Computed values

At the r2SCAN+U level, FeTiO3 (P-1) shows a largest site-resolved magnetic moment of 3.42 μB, a magnetic polarization J of 0.00 T and an E(lowest non-FM order) − E(FM) of -3 meV per magnetic atom. Experiment gives FeTiO3 (R-3) an ordered moment of 4 μB (for Fe, approximate, neutron diffraction).